r²SCAN+rVV10 run on AgTe3 (space group Im-3m) finished: nearest neighbours (Ag–Te) = 3.04 Å
r2SCAN run on CsDyMo2O8 (space group P2/c) finished: nearest neighbours (Mo–O) = 1.72 Å, nearest neighbours (Dy–O) = 2.29 Å, nearest neighbours (Cs–O) = 3.12 Å
r2SCAN run on Cu3TeS3Cl (space group R3m) finished: nearest neighbours (Cu–S) = 2.28 Å, nearest neighbours (Te–S) = 2.42 Å, nearest neighbours (Cu–Cl) = 2.45 Å
r2SCAN run on LiNb3O8 (space group C2/c) finished: nearest neighbours (Nb–O) = 1.84 Å, nearest neighbours (Li–O) = 2.10 Å
r2SCAN run on Bi3NbO7 (space group C222_1) finished: nearest neighbours (Nb–O) = 1.91 Å, nearest neighbours (Bi–O) = 2.23 Å
r²SCAN+rVV10 run on BaSr2As2 (space group P-3m1) finished: nearest neighbours (Sr–As) = 3.08 Å, nearest neighbours (Ba–As) = 3.51 Å
r²SCAN+U run on K2Co3V2O8(OH)2 (space group C2/m) finished: nearest neighbours (O–H) = 0.97 Å, nearest neighbours (V–O) = 1.68 Å, nearest neighbours (Co–O) = 2.04 Å, nearest neighbours (K–O) = 2.65 Å
r2SCAN run on CrN2 (space group P6_3/mmc) finished: nearest neighbours (N–N) = 1.34 Å, nearest neighbours (Cr–N) = 1.95 Å
r2SCAN run on CuSCN (space group P6_3mc) finished: nearest neighbours (C–N) = 1.16 Å, nearest neighbours (C–S) = 1.66 Å, nearest neighbours (Cu–N) = 1.88 Å
r2SCAN run on alpha-Zr(SO4)2 finished: nearest neighbours (S–O) = 1.43 Å, nearest neighbours (Zr–O) = 2.07 Å
r2SCAN run on SrCa2Ti2O7 (space group I4/mmm) finished: nearest neighbours (Ti–O) = 1.91 Å, nearest neighbours (Ca–O) = 2.24 Å, nearest neighbours (Sr–O) = 2.74 Å
r2SCAN run on Y2Zr8O19 (space group P-4m2) finished: nearest neighbours (Y–O) = 2.08 Å, nearest neighbours (Zr–O) = 2.10 Å
r2SCAN run on PrAlH6 (space group R-3m) finished: nearest neighbours (Al–H) = 1.72 Å, nearest neighbours (Pr–H) = 2.41 Å
r²SCAN+rVV10 run on BiCuSe2 (space group Pnma) finished: nearest neighbours (Cu–Se) = 2.38 Å, nearest neighbours (Bi–Se) = 2.70 Å
r2SCAN run on NaTeF5 (space group Pnma) finished: nearest neighbours (Te–F) = 1.90 Å, nearest neighbours (Na–F) = 2.25 Å
r2SCAN run on AgGaCr4Se8 (space group F-43m) finished: nearest neighbours (Ga–Se) = 2.47 Å, nearest neighbours (Cr–Se) = 2.48 Å, nearest neighbours (Ag–Se) = 2.55 Å
r2SCAN run on AgGaAl4S8 (space group P-42m) finished: nearest neighbours (Al–S) = 2.22 Å, nearest neighbours (Ga–S) = 2.29 Å, nearest neighbours (Ag–S) = 2.55 Å
r2SCAN run on NaBS2 (space group R-3c) finished: nearest neighbours (B–S) = 1.77 Å, nearest neighbours (Na–S) = 2.95 Å
r2SCAN run on RbCaH3 (space group Pm-3m) finished: nearest neighbours (Ca–H) = 2.26 Å, nearest neighbours (Rb–H) = 3.19 Å
r2SCAN run on Li2EuSiO4 (space group P3_121) finished: nearest neighbours (Si–O) = 1.64 Å, nearest neighbours (Li–O) = 1.93 Å, nearest neighbours (Eu–O) = 2.55 Å
r²SCAN+U run on RaCoF4 (space group P21) finished: nearest neighbours (Co–F) = 1.98 Å, nearest neighbours (Ra–F) = 2.71 Å
r2SCAN run on alpha-Tb2S3 finished: nearest neighbours (Tb–S) = 2.73 Å
r²SCAN+U run on NaZr2TiF11 (space group C2/m) finished: nearest neighbours (Zr–F) = 1.96 Å, nearest neighbours (Ti–F) = 2.10 Å, nearest neighbours (Na–F) = 2.21 Å
r2SCAN run on Sr4(CN2)N2 (space group Pnma) finished: nearest neighbours (C–N) = 1.23 Å, nearest neighbours (Sr–N) = 2.48 Å
r²SCAN+rVV10 run on haydeeite (Cu3Mg(OH)6Cl2) finished: nearest neighbours (O–H) = 0.97 Å, nearest neighbours (Cu–O) = 1.97 Å, nearest neighbours (Mg–O) = 2.09 Å, nearest neighbours (H–Cl) = 2.26 Å
r²SCAN+rVV10 run on CsYbBr3 (space group Pm-3m) finished: nearest neighbours (Yb–Br) = 2.83 Å, nearest neighbours (Cs–Br) = 4.00 Å
r2SCAN run on matlockite-type SrClF (space group P4/nmm) finished: nearest neighbours (Sr–F) = 2.49 Å, nearest neighbours (Sr–Cl) = 3.11 Å
r²SCAN+U run on AlMoO4 (space group Cmmm) finished: nearest neighbours (Al–O) = 1.88 Å, nearest neighbours (Mo–O) = 1.90 Å
r²SCAN+U run on CrTiNbO6 (space group P4_2nm) finished: nearest neighbours (Ti–O) = 1.94 Å, nearest neighbours (Nb–O) = 1.97 Å, nearest neighbours (Cr–O) = 1.98 Å
r2SCAN run on ordered Hg0.25Zn0.75O (space group Pmn2_1) finished: nearest neighbours (Zn–O) = 1.96 Å, nearest neighbours (Hg–O) = 2.25 Å
r2SCAN run on Be3Al2Si6O18 (space group P6/mcc) finished: nearest neighbours (Si–O) = 1.60 Å, nearest neighbours (Be–O) = 1.65 Å, nearest neighbours (Al–O) = 1.91 Å
r2SCAN run on ordered Ba0.875Sr0.125TiO3 (space group I4mm) finished: nearest neighbours (Ti–O) = 1.82 Å, nearest neighbours (Sr–O) = 2.70 Å, nearest neighbours (Ba–O) = 2.77 Å